When Sn on Hf's site next to Sr on Hf's site in monoclinic HfO2 (space group P21/c) (charge -1, spin 1/2, about C1 symmetry, nucleus: O with 1 O at 2.12 Å and 3 Hf at 2.14 to 2.19 Å, with the most spin) is calculated with PBEsol on HSE06 geometries (remark: this charge is never the stable one), the isotropic hyperfine parameter a for ¹⁷O is -50.1 MHz, the uniaxial hyperfine constant b of the oxygen-17 nucleus (A∥ = a + 2b) is -74.8 MHz, the ¹⁷O quadrupole coupling constant is -6.61 MHz and the integrated spin magnetization in the atom's Voronoi volume is 0.470 electrons.
We ran HSE on the Be_Al-Ge_Al complex in AlN (charge +1, spin 1/2, about C1 symmetry, nucleus: N with 3 Al at 1.88 to 1.89 Å, with the most spin) and found that its ¹⁴N Fermi contact hyperfine constant is 22.3 MHz, its ¹⁴N anisotropic hyperfine constant b (A∥ = a + 2b) is 35.3 MHz, its ¹⁴N quadrupole coupling constant e²qQ/h is 5.71 MHz, its electric field gradient asymmetry parameter is 0.01, its integrated spin magnetization in the atom's Voronoi volume is 0.765 electrons and its s-projected spin magnetization within the atom's PAW sphere is 0.018 electrons.
We ran LDA on ZrSSe (Se-Zr-S from the top) on SnSe2 in the AbC AbC stacking (sites labeled bottom to top, uppercase for anions and lowercase for cations, strained to the same lattice parameter) (remark: not checked against measurements) and found that its d_int (distance between the layers' facing atomic planes) is 2.845 Å, its change in electrostatic potential from the bottom vacuum to the top vacuum is -52.1 mV, its interlayer shear phonon frequency with the layers treated as rigid is 15.7 cm-1 and its interlayer breathing frequency ωLB in the rigid-layer model is 34.4 cm-1.
We ran GGA-PBEsol on one Nb adatom at the triangular-microfaceted B step of the Ir(111) surface and found that its adatom energy at the step bottom relative to the terrace is -1.002 eV.
We ran rev-vdW-DF2//r2SCAN+rVV10 on atomic N adsorbed on α-cristobalite SiO2(101) with 4.9 Cl per nm² (coverage of 0.61 × 10¹⁴ cm⁻²) (remark: not checked against measurements; at best metastable, as a reacted form is lower in r2SCAN+rVV10) and found that its adsorption energy, negative when adsorption is favourable is -0.11 eV and its E_ads (vs. ½ N2) is 5.05 eV.
When the reaction AlH3(N(CH3)3)* → AlH3* + N(CH3)3* on Al/Rh-terminated RhAl(110) precovered with 15.8 Al per nm² (1.01 nm² surface supercell) is calculated with rev-vdW-DF2 (remark: this method missed its lab check on clean surfaces' barriers; the surface itself rearranges; an adsorbed state may be short-lived; the barrier may be too high, as the path starts above the reactants' lowest state), the activation energy from the adsorbed reactant is 0.82 eV.
We ran transition-state theory on RPBE with r2SCAN+rVV10's prefactor on an Y monomer on Ru(0001) (remark: the same calculation in r2SCAN+rVV10 missed its lab check on barriers) and found that its rate constant k_hop(25 °C) per path, easiest direction is 1.8e+09 s⁻¹, its rate constant k_hop(100 °C) per path, easiest direction is 7.3e+09 s⁻¹, its rate constant k_hop(250 °C) per path, easiest direction is 3.6e+10 s⁻¹ and its rate constant k_hop(400 °C) per path, easiest direction is 8.7e+10 s⁻¹.
When an O vacancy with 2 La in place of 2 Hf beside it near the interface of orthorhombic HfO2(100) on amorphous SiO2 (0.3 Å into the orthorhombic HfO2 from interface 1) is calculated with HSE (remark: one site in one model; involves a charge at which the stack's own anions bond to each other; this method missed its lab check), the defect charge transition energy (+2/0) above the valence band edge of orthorhombic HfO2 is 1.36 eV.
We ran r²SCAN on an In dangling bond (backed by two P and one O) near the interface of Al2O3 on In-terminated InP(001) (0.5 Å into the InP from interface 1, the upper cation-terminated (001) face of InP against Al2O3, total charge -1, reaction: In-H + H in a bond of the channel → bare In + H2) (remark: one path at one site in one model; the bonds that change differ from those named; not checked against measurements) and found that its energy of the initial state relative to the neutral dangling bond alone, H2 in the gas and an electron at the conduction edge of InP is 0.58 eV, its energy of the transition state relative to the neutral dangling bond alone, H2 in the gas and an electron at the conduction edge of InP is 1.39 eV and its energy of the final state relative to the neutral dangling bond alone, H2 in the gas and an electron at the conduction edge of InP is 0.17 eV.
We ran DD-PBE0 on H interstitial in amorphous Sn-Zn-O (Sn:Zn = 1:1) (N = 155 atoms, sample 2) (remark: a learned potential made the glass; not checked against measurements) and found that its thermodynamic (+1/-1) level measured downwards from the conduction band minimum, with the site optimized separately for each charge state is -0.21 eV.
We ran HISS on C on O's site with added H near the interface of amorphous HfO2 on amorphous InGaZnO4 (1.0 Å into the amorphous InGaZnO4 from interface 2) (remark: one site in one model; a metastable level in HSE06; the glass itself may hold the carrier; the same calculation in HSE06 missed its lab check) and found that its (+2/+1) charge transition level above the a-InGaZnO4 VBM is 2.82 eV and its (0/-1) charge transition level above the a-InGaZnO4 VBM is 2.65 eV.
When Pt_Ga in GaN (charge +2, spin 1/2, about Cs symmetry, nucleus: Ga with 4 N at 1.92 to 1.97 Å, 3.29 Å from the atom with the most spin, mean of 2 alike) is calculated with HSE (remark: rough, as it's sensitive to the k-mesh; the isotropic part lacks core polarization), the Fermi contact term for ⁶⁹Ga is -14.0 MHz and the ⁶⁹Ga anisotropic hyperfine parameter b (A∥ = a + 2b) is 4.09 MHz.